Ca3Sn2PbSe6 (space group C2/m)
functional: HSE
calculated lowest direct bandgap: 0.279 eV

HfS2 (hafnium disulphide) (space group R-3m), uniaxially strained by +0.5% along [0001]
functional: vdW-DF-C09
E(ε) − E(0): 0.072 meV per atom
σ (uniaxial, tension positive): 0.197 GPa